DFT results

| Compound | Symmetry | Method | Critical temperature T_c (Coulomb pseudopotential μ* = 0.10) [K] | Critical temperature T_c (Coulomb pseudopotential μ* = 0.16) [K] |
|---|---|---|---|---|
| HfAsS | No. 71 | PBEsol with spin–orbit coupling | 0.00 | 0.00 |